Simulation summary

According to r²SCAN+rVV10, TiNb2Ni2Ru (I4/mmm, No. 139) has an atomic volume of 14.2 A^3/atom.

According to PET-OMat-S+D3(BJ) (machine-learned potential), VNO2F6 (Cmmm, No. 65) (at 1 GPa) has an atomic volume of 12.6 A^3/atom.

According to r²SCAN+rVV10, SrPb5Te6 (C2/m, No. 12) has an atomic volume of 34.8 A^3/atom.

At the N12 level, MgZn4O5 (I4/m) shows an atomic volume of 9.5 A^3/atom.